Simulation summary

We ran MGGAC on tetragonal Sr2FeIr4Ge3 [P-4m2, no. 115] (+0.75% uniaxial strain along [110]) and found that its density of states within about 0.2 eV of the Fermi level is 0.480 states/eV per atom, its spin polarisation near the Fermi level is -32.05 % and its largest spin moment on one atom is 3.253 μB.
We ran PBEsol+DMFT on orthorhombic Co2Pt2NiAl5 [Amm2, no. 38] (-1.2% uniaxial strain along [010]) and found that its largest lasting moment of a d shell in the paramagnet is 0.321 μB, its largest instantaneous moment of a d shell is 1.349 μB and its mass enhancement of the quasiparticles is 1.406.
When orthorhombic MgZrPd2 [Cmmm, no. 65] (+3% biaxial strain in the (100) plane) is calculated with mBEEF, the density of states within about 0.2 eV of the Fermi level is 0.659 states/eV per atom.
We ran WC on cubic Zn2Ge [Fm-3m, no. 225] and found that its theoretical band gap is 0.00 eV.
We ran HSE06 on B2 MnNi and found that its spin polarisation near the Fermi level is 35.14 %.
We ran HSE06 on trigonal CsHgInF6 [P312, no. 149] (remark: doubtful: two programs disagree under PBEsol) and found that its hole mass (harmonic mean over directions) is 6.927 m_e.
When C4F4S3 [P-1] is calculated with HSE06+D3(BJ) (remark: doubtful: the cell isn't fully relaxed), the volume is 16.5 Å³/atom.
When GaAg3 [P63/mmc] is calculated with PBEsol, the volume is 16.4 Å³/atom.
We ran SCAN on CaCdMo2O8 [I-4] (on the lattice of SrCaMo2O8) and found that its onset of strong absorption (10 per μm) is 4.104 eV, its reflectance at 589 nm is 15.16 %, its refractive index at 589 nm is 2.275, its extinction coefficient at 589 nm is 0.000, its refractive index at 193 nm is 2.330 and its extinction coefficient at 193 nm is 0.710.
When orthorhombic Mg3RuPd2InPb2 [Amm2, no. 38] (on the lattice of Mg3RuPd2InGe2) is calculated with PET-MAD-S 1.6 (machine-learned potential), the bulk modulus is 163 GPa.
When tetragonal Na2TiWN4 [I-4, no. 82] is calculated with r2SCAN (remark: doubtful), the mean electron mass is 0.85 m_e.
When rhombohedral MoAlO2 [R-3m, no. 166] (at 4 GPa) is calculated with PBEsol, the volume is 10.7 Å³/atom.
When monoclinic Sn2Te [C2/m, no. 12] is calculated with PET-OMat-S (machine-learned potential), the volume is 33.0 Å³/atom.
When tetragonal Nb8Mn [I4/mmm, no. 139] is calculated with LDA, the density of states within about 0.2 eV of the Fermi level is 1.183 states/eV per atom.
When monoclinic NiCu6 [C2/m, no. 12] (+1.5% uniaxial strain along [010]) is calculated with r2SCAN, the longest distance from Ni to its first shell of neighbours is 2.555 Å and the mean transverse strain is -0.544 %.
We ran AM05 on cubic NaPbMnH6 [F-43m, no. 216] and found that its energy of formation is 0.10 eV/atom.